Simulation summary

Task: estimate the GGA-PBEsol result for randomly distributed substitutional In on Al sites in copper dialuminide (CuAl2) (I4/mcm) (24.8 per 100 lattice sites, or 37% of the Al sites).
Answer: d_min(In–In) 2.85 Å, closest In···Cu contact 2.60 Å, closest In···Al contact 2.78 Å, d_min(Cu–Cu) 2.43 Å, closest Cu···Al contact 2.48 Å and d_min(Al–Al) 2.68 Å